Calculated properties

Task: estimate the PBE0-D3(BJ) result for gaseous Sn(SMe)4.
Answer: Sn-S distance (centre to ligand) 2.393 Å, intrinsic atomic orbital charge on the central Sn 0.89 e and Bader charge on the central Sn 1.59 e